Within PBEsol, Ti2TaPd3Ge3 in Amm2 (-1.5% biaxial strain in the (100) plane) is found to have an electronic density of states near the Fermi level (within about 0.2 eV) of 0.502 states/eV per atom.
Within PBE, CdSnO₃ (cadmium metastannate) in No. 155 (+2% biaxial strain in the (11-20) plane) is found to have a ΔE vs. the undeformed cell of 5.525 meV atom⁻¹ and an avg. in-plane stress (+ = tension) of 3.372 GPa.
Within GFN1-xTB (tight binding), GeSi₇ in No. 215 (on the lattice of SnSi7) is found to have a bulk modulus of 65 GPa.
CaPb₂ intermetallic in No. 194 was studied in PBEsol, where its calculated density equals 8.157 g/cm^3, its average nearest-neighbor distance equals 3.284 angstrom, its lattice parameter along the a axis equals 5.435 angstrom, its c-axis lattice parameter equals 7.233 angstrom and its Pb-site bond length averaged over the 10 nearest neighbours equals 3.449 angstrom.
RuSi₂ (ruthenium silicide) in No. 225 was studied in PBE, where its electronic density of states near the Fermi level (within about 0.2 eV) equals 0.778 states/eV per atom and its ⟨vF⟩ equals 5.408 10⁵ m/s.
Within PBEsol, GaAl₇N₈ (gallium aluminum nitride) in No. 156 (on the lattice of InAl7N8) is found to have a harmonic average of the effective mass of holes over crystal directions of 0.765 mₑ.
Ta₂O₅ (tantalum(V) oxide) in No. 65 (-1% uniaxial strain along [010]) was studied in PBE, where its lattice parameter along the a axis equals 3.893 angstrom, its lattice parameter b equals 13.02 angstrom, its c-axis lattice parameter equals 3.891 angstrom, its calculated density equals 7.443 g/cm^3, its average nearest-neighbor distance equals 1.947 angstrom and its distance from oxygen to the closest atom in its first coordination shell equals 1.907 angstrom. In the lab, unstrained Ta2O5 (rhombic) shows a density of 8.2 g/cm³.
GaAlO3 in Pmn21 was studied in PBEsol, where its ΔHf equals -2.40 eV atom⁻¹.